Computed values

According to r2SCAN meta-GGA, the (10-10) surface of YPtNi (space group P-62m) (17.6 Å film) has an E_surf of 1.7 J/m².
At the r2SCAN meta-GGA level, MgSc2Sn (space group P4/mmm) shows an electronic density of states near the Fermi level (within about 0.4 eV) of 0.905 states/eV per atom.
According to r2SCAN+D3(BJ), a sodium-for-titanium substitution in B1 titanium carbide (1 in every 16 substituted) has a substitutional energy of 7.9 eV.
According to PET-OMAD-S (machine-learned potential), CsLaTeS (space group P1) has a transverse wave speed cT in a polycrystalline solid of 1.657 km s⁻¹ and a Debye temperature from elastic wave velocities of 165.7 K.
At the r2SCAN+D3(BJ) level, an antimony-for-titanium substitution in Hf4TiS10 (space group P-3m1) (1 in every 4 substituted) shows a unit-cell parameter a of 3.611 Å, a lattice parameter c of 29.20 Å, an average nearest-neighbor distance at the 6-coordinate dopant site of 2.561 Å and a volumetric strain based on volume per atom of 1.078 %.
At the DFT (PBEsol) level, the (100) surface of MoPt2 (space group Immm) (5.5 Å film) shows an electronic density of states near the Fermi level (within about 0.2 eV) of 0.555 states/eV per atom.
According to r2SCAN+SOC, B19 NbPt (100) (11.5 Å thick film) has an electronic density of states near the Fermi level (within about 0.2 eV) of 0.915 states/eV per atom.
According to HSE06 hybrid DFT, CaMg2Cu2 (space group P-1) has a cell volume per atom of 22 Å³ per atom.